Simulation summary

[scalar-relativistic r2SCAN] single gas-phase pair of neutral H and Pb atoms, in the lowest electronic state located: HOMO energy at 0.3 Å = -5.38 eV, HOMO energy at 0.35 Å = -5.34 eV, HOMO energy at 0.4 Å = -5.31 eV, HOMO energy at 0.45 Å = -5.30 eV, HOMO energy at 0.5 Å = -5.28 eV, HOMO energy at 0.6 Å = -5.23 eV
[harmonic transition-state theory on r2SCAN+rVV10//rev-vdW-DF2] reaction HiPr-amd* → iPr-amd* + H* on Co/Si-terminated CoSi(100), HiPr-amd: N,N'-diisopropylacetamidine, iPr-amd: N,N'-diisopropylacetamidinate (remark: the same calculation in rev-vdW-DF2 missed its lab check on barriers; the slab's lower magnetic state isn't used): log10(k1/s⁻¹), forward step, T = 200 °C = 6.9, log10(k1/s⁻¹), forward step, T = 300 °C = 8.1, log10(k1/s⁻¹), forward step, T = 400 °C = 9.0, log10 of the reverse rate constant in s⁻¹ at 300 °C, per site at unit coverages = 4.6, log10 of the reactive uptake coefficient per gas-surface collision at T = 300 °C = 0.0